DFT results

K2Fe21C6 (No. 225) was studied in PBE, where its magnetic moment equals 1.50 μB per atom.
Within BLYP, PtNiGe (P3m1) is found to have an electronic density of states near the Fermi level (within about 0.2 eV) of 0.472 states/eV per atom.
La2Se2HI (Pmm2) (-1% biaxial strain in the (100) plane) was studied in PBEsol, where its E(ε) − E(0) equals 1.381 meV per atom and its average in-plane normal stress (+ tensile, − compressive) equals -0.826 GPa.
Cd2Zn6SeS5Te2 (No. 35) was studied in PBE+D3, where its conduction-band effective mass equals 0.12 m_e.